Simulation summary

We ran EAM (force field) on PtTa$_{2}$W (P4/mmm) (remark: doubtful: it relaxed to a cell whose proportions differ from the given one's by over 8%) and found that its elastic constant C$_{44}$ is 91.39 GPa, its Poisson's ratio (Voigt–Reuss–Hill average) is 0.347, its polycrystalline longitudinal sound velocity is 4.095 km/s, its shear sound speed (polycrystalline) is 1.983 km/s and its Debye temperature from elastic constants is 257.3 K.

When Ag$_{2}$MgSiSe$_{4}$ (I$\bar{4}$2m) is calculated with PET-OMat-S (machine-learned potential), the elastic constant C$_{44}$ is 19.13 GPa, the largest normal-mode wavenumber at the simulation cell's Brillouin-zone center is 392.6 cm^-1, the Poisson's ratio (Voigt–Reuss–Hill average) is 0.360, the polycrystalline longitudinal sound velocity is 3.790 km/s, the shear sound speed (polycrystalline) is 1.775 km/s and the Debye temperature from elastic constants is 201.2 K.